First-principles data

## H-containing N_Si complex near the SiO₂/Si(001) interface (model no. 2), distance from interface 1 into the Si: 8.3 Å
hybrid DFT (HSE06) results
remark: one site in one model; the passivant doesn't stay bonded at the defect; not checked against measurements
E_bind of H (isolated-atom reference, positive = stable against loss of the atom), same charge 0 with and without the atom: 2.95 eV
hydrogen binding energy referenced to the free atom for a Fermi level at the silicon valence band edge (positive when bound): 2.58 eV
E_bind (isolated H atom reference, EF = EV + Eg/2 of Si, > 0 if bound): 2.95 eV
energy gained on binding a free hydrogen atom when the Fermi level lies at the conduction band minimum of silicon: 2.71 eV